First-principles data

Task: estimate the DFT (r2SCAN) result for Sc2RuPdC (P4/mmm).
Answer: shortest Ru–C bond length 1.91 angstrom, shortest Sc–C bond length 2.26 angstrom and shortest Sc–Pd bond length 2.96 angstrom

Task: estimate the DFT (r2SCAN) result for LaFe2Al2B (P4/mmm, No. 123).
Answer: shortest Fe–B bond length 2.03 angstrom, shortest Fe–Al bond length 2.49 angstrom and shortest La–B bond length 2.89 angstrom

Q: What does r2SCAN+U give for NaMoO(P2O7) (P212121, No. 19)?
A: The shortest P–O bond length is 1.48 angstrom, the shortest Mo–O bond length is 1.67 angstrom and the shortest Na–O bond length is 2.26 angstrom.

Q: What does DFT (r2SCAN) give for Sr2PbF8 (Cm)?
A: The shortest Pb–F bond length is 2.07 angstrom and the shortest Sr–F bond length is 2.49 angstrom.

Q: What does r2SCAN+rVV10 give for EuCd2Sb2 (P-3m1, No. 164)?
A: The shortest Cd–Sb bond length is 2.87 angstrom and the shortest Eu–Sb bond length is 3.29 angstrom.

Task: estimate the r2SCAN+rVV10 result for Cs3Rb2BaBr6 (C2/m).
Answer: shortest Ba–Br bond length 3.26 angstrom, shortest Rb–Br bond length 3.40 angstrom and shortest Cs–Br bond length 3.56 angstrom

Task: estimate the DFT (r2SCAN) result for U4Os7Ge6 (Im-3m, No. 229).
Answer: shortest Os–Ge bond length 2.59 angstrom and shortest U–Os bond length 2.95 angstrom

Task: estimate the r2SCAN+rVV10 result for PdIr3Se8 (C2/m).
Answer: shortest Ir–Se bond length 2.47 angstrom and shortest Pd–Se bond length 2.52 angstrom

Q: What does DFT (r2SCAN) give for Y4Rh2IrCu (P4/mmm)?
A: The shortest Y–Ir bond length is 2.96 angstrom, the shortest Y–Rh bond length is 2.96 angstrom and the shortest Y–Cu bond length is 2.98 angstrom.

Task: estimate the DFT (r2SCAN) result for Nb4VRu (P4/mmm, No. 123).
Answer: shortest Nb–V bond length 2.74 angstrom and shortest Nb–Ru bond length 2.76 angstrom

Task: estimate the DFT (r2SCAN) result for Na2BeSiS4 (I-4, No. 82).
Answer: shortest Be–S bond length 2.12 angstrom, shortest Si–S bond length 2.13 angstrom and shortest Na–S bond length 2.75 angstrom

Task: estimate the r2SCAN+rVV10 result for C12H36AgBiI12N4 (P-1, No. 2).
Answer: shortest N–H bond length 1.03 angstrom, shortest C–H bond length 1.09 angstrom, shortest C–I bond length 2.16 angstrom, shortest H–I bond length 2.62 angstrom, shortest Ag–I bond length 2.71 angstrom and shortest Bi–I bond length 3.08 angstrom

Task: estimate the DFT (r2SCAN) result for Ti6GaAl5 (P2/m, No. 10).
Answer: NN Al–Al separation 2.79 angstrom, NN Ti–Ti separation 2.79 angstrom and shortest Ga–Al bond length 2.80 angstrom

Q: What does DFT (r2SCAN) give for MnN (P-1, No. 2)?
A: The shortest Mn–N bond length is 1.93 angstrom.

Q: What does DFT (r2SCAN) give for Co3Ni13 (Amm2)?
A: The NN Co–Co separation is 2.44 angstrom, the NN Ni–Ni separation is 2.44 angstrom and the shortest Co–Ni bond length is 2.45 angstrom.

Task: estimate the DFT (r2SCAN) result for Ba4Sb2O9 (P63/m, No. 176).
Answer: shortest Sb–O bond length 1.93 angstrom and shortest Ba–O bond length 2.60 angstrom

Q: What does r2SCAN+U give for Li3FeO2F2 (P2/c)?
A: The shortest Fe–O bond length is 1.95 angstrom, the shortest Li–F bond length is 2.02 angstrom and the shortest Li–O bond length is 2.03 angstrom.

Task: estimate the DFT (r2SCAN) result for Cu3OF5 (P1, No. 1).
Answer: shortest Cu–F bond length 1.85 angstrom and shortest Cu–O bond length 1.85 angstrom

Task: estimate the r2SCAN+U result for Y2V2O7 (P-1).
Answer: shortest V–O bond length 1.67 angstrom and shortest Y–O bond length 2.17 angstrom

Task: estimate the DFT (r2SCAN) result for PrZn5 (P6/mmm, No. 191).
Answer: NN Zn–Zn separation 2.60 angstrom and shortest Pr–Zn bond length 3.10 angstrom

Q: What does DFT (r2SCAN) give for Fe9Se8 (P4mm, No. 99)?
A: The shortest Fe–Se bond length is 2.44 angstrom and the NN Fe–Fe separation is 2.48 angstrom.

Task: estimate the DFT (r2SCAN) result for Pt3In5Sn (C2/c, No. 15).
Answer: shortest Pt–Sn bond length 2.74 angstrom and shortest Pt–In bond length 2.76 angstrom

Q: What does DFT (r2SCAN) give for Hf2Ni3Ag (P4mm, No. 99)?
A: The shortest Hf–Ni bond length is 2.57 angstrom, the NN Ni–Ni separation is 2.66 angstrom and the shortest Ni–Ag bond length is 2.75 angstrom.

Task: estimate the DFT (r2SCAN) result for Ba2Mg6Au3 (P-62m).
Answer: shortest Mg–Au bond length 2.72 angstrom and shortest Ba–Au bond length 3.53 angstrom

Task: estimate the DFT (r2SCAN) result for SrAlSn (P63/mmc, No. 194).
Answer: shortest Al–Sn bond length 2.77 angstrom, shortest Sr–Al bond length 3.18 angstrom and shortest Sr–Sn bond length 3.45 angstrom

Q: What does DFT (r2SCAN) give for Co2ZnGe (Fm-3m)?
A: The shortest Co–Ge bond length is 2.46 angstrom and the shortest Co–Zn bond length is 2.46 angstrom.

Task: estimate the DFT (r2SCAN) result for MoNi6Pt (Fmmm, No. 69).
Answer: NN Ni–Ni separation 2.44 angstrom, shortest Mo–Ni bond length 2.51 angstrom and shortest Ni–Pt bond length 2.56 angstrom

Task: estimate the r2SCAN+U+rVV10 result for AgFeBr4 (P-42c, No. 112).
Answer: shortest Fe–Br bond length 2.36 angstrom and shortest Ag–Br bond length 2.65 angstrom

Q: What does DFT (r2SCAN) give for Th3AgC (Cmcm, No. 63)?
A: The shortest Th–C bond length is 2.56 angstrom and the shortest Th–Ag bond length is 3.20 angstrom.

Q: What does r2SCAN+U give for Ca4MnFe3O10 (P21/c, No. 14)?
A: The shortest Fe–O bond length is 1.83 angstrom, the shortest Mn–O bond length is 1.91 angstrom and the shortest Ca–O bond length is 2.29 angstrom.

Q: What does DFT (r2SCAN) give for KCuZnF6 (Imma)?
A: The shortest Cu–F bond length is 1.88 angstrom, the shortest Zn–F bond length is 1.96 angstrom and the shortest K–F bond length is 2.76 angstrom.

Task: estimate the DFT (r2SCAN) result for Sc4Ti2N3S3 (C2/c).
Answer: shortest Ti–N bond length 2.15 angstrom, shortest Sc–N bond length 2.24 angstrom and shortest Ti–S bond length 2.56 angstrom